Calculated properties

a 5-atom Ir cluster on α-cristobalite SiO2(101) with 4.9 F per nm² by r2SCAN+rVV10 (remark: this method missed its lab check; reactions weren't searched for, so a lower one may exist) => energy of the surface-bond-breaking configuration relative to the lowest-energy intact configuration -0.56 eV